Computed values

Task: estimate the ωB97M-V//r2SCAN+rVV10 result for the reaction O-H* + Mo(NMe2)4 → O-Mo(NMe2)3* + HNMe2 (Mo(NMe2)4 = tetrakis(dimethylamido)molybdenum) on amorphous HfO2 with 6.7 OH per nm² (1.19 nm² cell) (remark: not checked against measurements; one patch of a glass that a learned potential made).
Answer: net reaction energy with reactants and products at infinite separation -1.35 eV